Within r²SCAN, the (0001) surface of Y2HfH7 [P-3m1] is found to have a γ_surf of 0.68 J m⁻².
the (4-3-11) FeRh3Bi12 surface [R-3] (ISPIN = 1) was studied in DFT-LDA, where its γ_surf equals 0.86 J m⁻².
the (100) Mn4Pd2Cu2N surface [I4/mmm] was studied in r²SCAN, where its γ_surf equals 1.49 J m⁻².
the (01-12) LiZn2ScS4 surface [P-3m1] was studied in r²SCAN+rVV10, where its γ_surf equals 0.65 J m⁻².
Within r²SCAN+rVV10, the (10-1) surface of Cs2SrCdI6 [P21/c] is found to have a γ_surf of 0.24 J m⁻².
Within r²SCAN+rVV10, the (01-1) Tl2Re3Cl18 surface [P1] (remark: may be polar) is found to have a γ_surf of 0.14 J m⁻².
The (20-21) surface of AlIBr2 [P3112] was studied in r²SCAN (remark: perhaps lowered by a distortion), where its γ_surf equals 0.16 J m⁻².
the (0001) Co3Cu5 surface [R-3m] was studied in r²SCAN, where its γ_surf equals 1.70 J m⁻².
Within r²SCAN, the (100) CdSiN2 surface [Pna21] is found to have a γ_surf of 1.72 J m⁻².
Within r²SCAN, the (102) CoSi surface [P21/c] (ISPIN = 1) is found to have a γ_surf of 2.09 J m⁻².
The (0001) surface of HgI2 [P-3m1] was studied in r²SCAN+rVV10 (remark: perhaps lowered by a distortion), where its γ_surf equals 0.11 J m⁻².
Within r²SCAN, the (1-10) CsK4BaMg8Ga8(NO)F48·2H2O surface [P1] (remark: perhaps lowered by a distortion) is found to have a γ_surf of 0.56 J m⁻².